Calculated properties

hydroxylated (0001) surface of wurtzite ZnO with 5.6 bridging OH groups per nm², surface O atom (bonded to Zn, and to Sn of the adsorbate; 0.7 Å above the adsorbate-free surface's top heavy atom) beside the adsorbed product of the step O-SnMe(NMe2)2* + H2O → O-SnMe(NMe2)(OH)* + HNMe2 (earlier: SnMe(NMe2)3 binds at O-H and loses NMe2 as HNMe2), surface coverage 0.92 nm⁻²; r2SCAN ΔSCF on r2SCAN+rVV10 geometries (remark: its lab check passed, but had no case like this; the slab has an unscreened polarization field; the product may have lower forms); relaxation contribution to the O 1s chemical shift with respect to the substrate peak: 0.05 eV
a-Ga-Zn-O (cation ratio Ga:Zn = 1:5), O atom (bonded to 4 Zn; 3.17 Å from the defect) at an O vacancy (charge 0; the missing O was bonded to 4 Zn; nearest metals Zn at 1.6 Å, Zn at 1.7 Å, Zn at 1.7 Å, Zn at 2.0 Å and Zn at 3.1 Å); DFT (r2SCAN) (remark: such values missed their lab check; a learned potential made the glass); C_Q(¹⁷O): -2.27 MHz; EFG asymmetry parameter η: 0.71
adsorbate-free W (110) facet, C atom (in C8H21N2Si; bonded to 3 H and C; one of 3 alike) of reacted SiH2(NEt2)2 (split into C8H21N2Si (on W) and H (on W)), surface coverage 0.67 nm⁻²; RPBE ΔSCF on r2SCAN+rVV10 geometries (remark: not checked against measurements; other products may be lower; the hole is probably overscreened in this small cell; a charge-transfer final state, so the main line may lie higher); core-level C 1s binding-energy shift (relative to C bonded to 3 H and C in gaseous SiH2(NEt2)2, after adding the adsorbate-free surface's work function): 0.13 eV
4H-carborundum, Ti_{Si}–V_{C}, 4H polytype, charge -2, on the C site with 4 Si at 1.88 to 1.90 Å and the Si site with 4 C at 1.88 to 1.89 Å, atom: Si with 3 C at 1.92 to 1.96 Å and 1 Ti at 2.64 Å, 1.8 Å from the defect; HSE06 ΔSCF on r2SCAN geometries (remark: such values missed their lab check; the frozen core may make Si's shifts 10 to 20% too large); Si 2p core-level shift relative to the same site in the perfect crystal: -1.62 eV; Si 2p binding energy minus its site-averaged value in the defect-free lattice: -1.64 eV
β-Ga2O3 in C2/m, In on Ga's site next to Ti on Ga's site, charge +1, on the Ga site with 6 O at 1.94 to 2.07 Å; DFT (r2SCAN) (remark: such values missed their lab check); O 1s binding energy shift relative to defect-free bulk in the initial-state approximation (single atom 3.3 Å from the defect centre): 0.97 eV; initial-state O 1s ΔBE referenced to the defect-free host (1 atom, distance to defect center 3.4 Å, algebraic minimum over 2 nonequivalent sites at that distance): 0.23 eV; O 1s BE(defective) − BE(pristine), initial state only, single atom, higher-valued of 2 kinds of site at 3.4 Å from the defect centre: 0.44 eV; O 1s binding energy shift relative to defect-free bulk in the initial-state approximation (single atom 3.5 Å from the defect centre): 0.27 eV; O 1s binding energy shift relative to defect-free bulk in the initial-state approximation (single atom 3.7 Å from the defect centre): 0.50 eV
reaction CH2CHCH2* → CH2CCH2* + H* on Ni-terminated δ-Ni2Si(100) (axes b < a < c) precovered with 1.9 Cl per nm², surface cell area 1.05 nm²; r2SCAN+rVV10//rev-vdW-DF2 (remark: not checked against measurements; the layer rearranges into a higher form than its reference, and a lower one may exist); ΔE of reaction with adsorbates at infinite separation: 0.99 eV
a-In-Zn-O (cation ratio In:Zn = 5:1), O atom (bonded to 3 In; 3.96 Å from the defect) at an O vacancy (charge +2; the missing O was bonded to 4 In; nearest metals In at 2.2 Å, In at 2.2 Å, In at 2.4 Å, In at 2.4 Å and In at 3.0 Å); LAK on r2SCAN geometries (remark: such values missed their lab check; a learned potential made the glass); C_Q(¹⁷O): 5.45 MHz
SiO2 on Si0.75Ge0.25(110) coherently strained to Si, Si dangling bond (backed by three Si, a centre of the Pb family) near the interface, 0.9 Å into the Si0.75Ge0.25 from interface 1, total charge 0, reaction: Si-H → bare Si + H on a nearby anion; DFT (r2SCAN) (remark: one path at one site in one model; the same calculation in HSE06 missed its lab check); forward activation energy: 2.04 eV
titanium trialuminide (Al3Ti) in I4/mmm, freestanding 1.83-nm-thick (112)-oriented thin film, D0₂₂ (tI8) phase, 8-atomic-layer film, temperature 300 K, current flowing along [11-1]; RPBE on rescaled r2SCAN geometries (remark: not checked against measurements; functionals differ widely on its moments); ballistic conductance normalised to width: 8.61 G₀/nm; area-normalized ballistic conductance: 0.360 ×10¹⁵ S/m²; bulk-normalized ballistic conductance per area: 0.716; relative conductivity σ/σ_bulk (constant-τ approximation, same τ for both): 0.441
the reaction Cu(P(CH3)3)(Cp)* → Cu(Cp)* + P(CH3)3* on Al-terminated θ-CuAl2(001) precovered with 6.0 C2H5 per nm², 1.83 nm² cell; r2SCAN+rVV10//rev-vdW-DF2 (remark: the same calculation in rev-vdW-DF2 missed its lab check on clean surfaces' barriers; the surface itself rearranges; it may split as it lands; the layer rearranges into a higher form than its reference, and a lower one may exist; the search may have missed a lower arrangement of the layer; getting through the layer probably has a higher barrier); activation barrier relative to the adsorbed reactant: 1.65 eV
a Si vacancy with added 4 H near the interface of amorphous SiO2 on amorphous InGaZnO4, 1.8 Å into the amorphous SiO2 from interface 1; hybrid DFT (HSE06) (remark: one site in one model; includes a wider rearrangement of the stack; not checked against measurements); −ΔE for the capture of 4 free H atoms, with q = +2 before and after capture: 16.45 eV; −ΔE for the capture of 4 free H atoms, with q = +1 before and after capture: 16.86 eV; −ΔE for the capture of 4 free H atoms, with q = 0 before and after capture: 17.60 eV; total energy gain from adding 4 free H atoms, with the Fermi level at the top of the valence band of amorphous InGaZnO4: 16.45 eV; binding energy of 4 H relative to free atoms (positive = bound), with the Fermi level at midgap of amorphous InGaZnO4: 17.27 eV
a-InGaZnO4 (cooling rate 270 K/ps), O atom (neighbours Ga at 1.92 Å (which has 4 O), Zn at 1.96 Å (4 O), Zn at 2.07 Å (4 O), Zn at 2.08 Å (4 O); 2.9 Å from the defect) at an O vacancy (charge +2; the missing O was bonded to 2 In and 2 Zn; nearest metals In at 2.4 Å, Zn at 2.4 Å, In at 2.4 Å, Zn at 2.5 Å and Zn at 3.2 Å), broadening width 1 eV, energies corrected to reproduce the experimental peak in ZnO; LAK with a full core hole on r2SCAN geometries (remark: such values missed their lab check; a learned potential made the glass); photon energy at which the O K-edge absorption cross section first reaches 0.25 Mb: 532.44 eV; centroid energy of the O K-edge absorption spectrum between 528 and 548 eV: 538.16 eV; X-ray energy at which the O K-edge absorption has its only peak: 534.8 eV
Sb3/Ir(111), minimum-energy piled-up or vertical arrangement; r2SCAN+rVV10; closest Sb···Sb contact within the cluster: 2.76 angstrom; distance to the nearest surface Ir atom: 2.60 angstrom; cluster charge by Bader (QTAIM) partitioning: 0.92 e; μ_spin(cluster), Hirshfeld: 0.0 Bohr magnetons; E_adh, frozen free-cluster reference (positive = bound): 6.40 eV
Ru(acac)3(ads) → Ru(CH3C(O)CHC(CH2)O)(acac)2(ads) + H(ads) on Si-precovered Ru(10-15) (5.9 Si/nm²), 1.69 nm² cell, acac: acetylacetonate; optB88-vdW//rev-vdW-DF2 (remark: the same calculation in rev-vdW-DF2 missed its lab check on clean surfaces' barriers; it binds differently on the clean surface); change in transition-state energy from the clean surface, with both energies relative to the gas: 3.45 eV
Pt at the Mo(110)/TiN(111) coincidence interface with Ti-terminated TiN, substituting at the most open Mo lattice site, areal density one solute per 0.98 nm², 14:13 cell matching, rotation angle 0.8°, TiN in-plane strains of 0.2% and -2.7%; DFT (r2SCAN) (remark: not checked against measurements; an idealized interface, with no sites tried inside the TiN); E_seg relative to a substitutional site in bulk Mo (negative if bound): -0.95 eV
tantalum disilicide (TaSi2) in P6_222, freestanding 1.75-nm-thick (0001)-oriented thin film, 8-layer slab at 300 K, current in the [11-20] direction; PBEsol on rescaled r2SCAN geometries (remark: not checked against measurements); ballistic conductance normalised to width: 10.7 G₀/nm; area-normalized ballistic conductance: 0.477 ×10¹⁵ S/m²; bulk-normalized ballistic conductance per area: 1.27; relative conductivity σ/σ_bulk (constant-τ approximation, same τ for both): 0.974
amorphous In-Ga-Zn oxide (In:Ga:Zn = 10:1:1), In atom (with a share of the trapped electrons; neighbours O at 2.11, 2.15, 2.15 and 2.17 Å; nearest metal In at 2.99 Å; 1.99 Å from the defect) at an O vacancy holding one H (charge -1; as H on metal; the missing O was bonded to 4 In; nearest metals In at 2.0 Å, In at 2.0 Å, In at 2.5 Å, In at 2.5 Å and Zn at 3.4 Å); LAK on r2SCAN geometries (remark: such values missed their lab check, which had only other elements; a learned potential made the glass; it may ionize in a larger cell; metals trap two of the electrons, and in HSE06 such forms are almost never as stable as charge +1); C_Q(¹¹⁵In): -171 MHz; EFG asymmetry parameter η: 0.85
bare Rh(111), band of the symmetric Rh-N stretch of NH2 bonded to two Rh (2 modes per cell) at the reacting site after the step N2H4 → NH2* + NH2* (N2H4 dissociates at its N-N bond), 1.0 nm² cell; DFT (PBEsol) (remark: such values missed their lab check in r2SCAN+rVV10; the product may have lower forms); intensity-weighted average harmonic wavenumber: 518 cm-1
Zr in place of one Ti atom 0.8 Å below the Si/Ti-terminated TiSi(210) surface, axes b < c < a; rev-vdW-DF2; vertical offset of Zr above the highest atoms of the clean substrate: -0.73 angstrom; Zr off-centering distance: 0.11 angstrom; d_min(Zr–Si): 2.63 angstrom; d_min(Zr–Ti): 3.18 angstrom; Bader charge on Zr: 1.20 e; maximum host-atom displacement Δr_max: 0.11 angstrom
initially bare Al(111), then modified (added O: 14.5 per nm²), recoil ejection of Al from the surface, kick along the outward normal to the Al atom, which has 9 Al-Al and 3 Al-O bonds to the surface and lies 0.72 Å below the highest atom, 0.83 nm² cell at 0 K, one trajectory after a recoil of 10.19 eV; r2SCAN molecular dynamics; atomic-sphere magnetic moment of the Al at t = 53.35 fs: 0.00 Bohr magnetons; atomic-sphere magnetic moment of the Al at t = 64.4 fs: 0.00 Bohr magnetons; atomic-sphere magnetic moment of the Al at t = 81 fs: 0.00 Bohr magnetons; atomic-sphere magnetic moment of the Al at t = 102 fs: 0.10 Bohr magnetons
elemental silicon (Si) in Fd-3m, Pt interstitial at the interstitial-type Frank partial dislocation, Burgers vector 1/3⟨111⟩, line along ⟨110⟩, fault plane (111), core structure: 5/7 ring, with every atom fourfold, one defect per 15.4 Å of line; HSE06 on r2SCAN geometries (remark: the same calculation in r2SCAN missed its lab check); binding energy to the dislocation in charge state 0 (positive = attractive): 1.87 eV
lanthanum disilicide (LaSi2) in I4_1/amd, N_{i}–V_{La}; RPBE + defect scattering theory (remark: not checked against measurements); average residual resistivity per at.% over crystal directions, dilute limit: 29.1 μΩ cm per at.%
reaction of the Ga2O3 model cluster Ga(OH)2(H2O)-OGa(OH)2(H2O) with HF2⁻ and NH4⁺ in water that breaks the Ga–O bond, explicit solvation by 3 extra waters, 1 molar etchant in preassociated form, bond from metal to entering group formed first; r2SCAN-D4/SMD//B3LYP-D4 (remark: this method missed its lab check; includes the metal's uptake of water; the metal may hold too few waters; forms with a further bridge, which can be much lower, were left out); ΔG‡(TS1) vs. separated reactants (Ga–F formation, 25 °C): -18.8 kJ/mol; relative free energy ΔG of IM1 at 25 °C (bond still intact, new ligand other than water at the metal centre, separated reactants taken as zero): -43.4 kJ/mol; Gibbs free energy ΔG at 25 °C of the second transition state, in which the Ga–F bond forms and hydrogen is transferred, referenced to infinitely separated reactants: -27.7 kJ/mol
AlN(0001) with 0.75 ML NH2 and 0.25 ML NH3 together capping every top Al atom, F atom (in C4HF5; bonded to C; F-C 1.32 Å; one of 2 alike) of reacted hexafluorobutadiene (split into C4HF5 (with H from the slab, on N) and F (with no bond to the surface)), surface coverage 1.00 nm⁻²; HSE06 ΔSCF on r2SCAN+rVV10 geometries (remark: not checked against measurements; the slab has an unscreened polarization field; other products may be lower); ΔE_B(F 1s) relative to gas-phase C4F6, F bonded to C at 1.31 Å: -2.92 eV
anatase TiO2 (I41/amd) with H at 3.12% of the O positions and a dopant density of 1.8 × 10²¹ /cm³, neutral dopants arranged periodically, fixed undoped r2SCAN cell, without spin-orbit interaction; LAK on r2SCAN geometries (remark: not checked against measurements); rigid-band Fermi level above the CBM of the pristine host at the same electron density: 0.437 eV; rigid-band DOS at E_F of the host at the same n-type carrier concentration: 8.8e+21 per eV per cm³
amorphous In-Ga-Zn oxide (In:Ga:Zn = 1:2:1), O atom (of a hydroxyl; neighbours Zn at 2.06 Å (which has 4 O), In at 2.20 Å (6 O), In at 2.32 Å (6 O); H at 0.983 Å; 0.98 Å from the defect) at interstitial H (charge +1; as a hydroxyl; nearest metals Zn at 2.4 Å, Ga at 2.4 Å, In at 2.6 Å, In at 2.6 Å and In at 2.7 Å); DFT (r2SCAN) (remark: not checked against measurements; a learned potential made the glass; without the cell's charged background, about 0.2 eV higher per unit of positive charge; with the core hole its sign may differ); initial-state O 1s binding energy relative to the average for oxygen in the defect-free film: 1.02 eV; O 1s binding energy shift in the initial-state approximation, relative to the same atom without the defect: 1.40 eV
Ge(110), with one H on each top Ge atom, etch step (*Ge)(*GeH)GeI2 + HI(g) → (*Ge)GeI3 + *GeH2 (HI breaking the Ge-Ge chain bond; once the site has reacted with 1 HI), 1.36 nm² cell; RPBE//r2SCAN+rVV10 (remark: r2SCAN+rVV10 missed its lab check on barriers; a higher saddle may lie on the way; a lower path may exist; other bonds change too; the saddle covers only a later part of the step); E(TS) − E(adsorbed reactants): 0.30 eV; energy of the transition state with respect to the infinitely separated reactants: 0.39 eV; overall E_a (max. rise from any state to a later state): 0.39 eV
amorphous In-Ga-Zn-O (In:Ga:Zn = 2:1:1), O atom (neighbours Ga at 1.87 Å (which has 5 O), In at 2.08 Å (4 O), In at 2.21 Å (5 O); 1.61 Å from the defect) at an O vacancy (charge +2; the missing O was bonded to 2 In, 1 Ga and 1 Zn; nearest metals In at 2.1 Å, Ga at 2.4 Å, In at 2.7 Å, Zn at 2.7 Å and In at 3.5 Å); r2SCAN ΔSCF (remark: not checked against measurements; a learned potential made the glass; without the cell's charged background, about 0.2 eV higher per unit of positive charge); ΔE_B(O 1s) with respect to the pristine-film O average: 0.61 eV
diamond(111) bearing one H atom on each of its top C atoms, etch step (*C)3CH + CF3(g) → (*C)3C• + CHF3(g) (CF3• taking H), 0.88 nm² surface cell; r2SCAN+rVV10; ZPE correction to the activation energy from the adsorbed state: -0.15 eV; zero-point energy correction to the TS energy with respect to the isolated reactants: -0.15 eV; change in zero-point energy upon adsorption, before reaction: 0 eV; ZPVE term in ΔE_r (sep. reactants → sep. products): 0.01 eV
α-Al2O3 in R-3c, Cl on O's site next to Ga on Al's site, charge +2, spin 1/2, about C1 symmetry, nucleus: O with 3 Al at 1.87 to 2.04 Å and 1 Ga at 2.11 Å, 2.64 Å from the atom with the most spin; hybrid DFT (HSE06); smallest-magnitude principal value of the ¹⁷O hyperfine tensor: 1.06 MHz; ¹⁷O principal hyperfine coupling constant (middle by magnitude): 1.13 MHz; ¹⁷O principal hyperfine coupling constant (largest in magnitude): -13.8 MHz; A_iso^core(¹⁷O): 3.88 MHz
ordered Hf0.5Zr0.5O2 in Pc, Sc_{Hf}–Ti_{Hf}, polar orthorhombic phase, Hf and Zr in alternate (001) planes, charge 0, spin 1/2, about C1 symmetry, nucleus: O with 1 Ti at 1.86 Å, 1 Zr at 2.26 Å and 1 Hf at 2.41 Å, 2.4 Å from the atom with the most spin; r2SCAN on HSE06 geometries (remark: a lower, rearranged state exists; in a test radical the isotropic part was over 25% off the all-electron value); ¹⁷O isotropic hyperfine coupling constant: -34.0 MHz; anisotropic ¹⁷O hyperfine coupling constant b (A∥ = a + 2b): -30.7 MHz
the gas-phase reaction MoH2Cp2 + cyclo[CH2SiH2CH2SiH2] → MoH(CH2SiH2CH2SiH3)Cp2, second reactant: a molecular model of a carbosilane ring of two Si; surface modeled: a low-k organosilicate; transition-state theory with Eckart tunneling on ωB97M-V//ωB97X-D3(BJ) (remark: not checked against measurements); log10 per-collision reaction probability (HPL, 100 °C): -39.8; log10 per-collision reaction probability (HPL, 200 °C): -32.5; log10 per-collision reaction probability (HPL, 300 °C): -27.7; log10 per-collision reaction probability (HPL, 400 °C): -24.3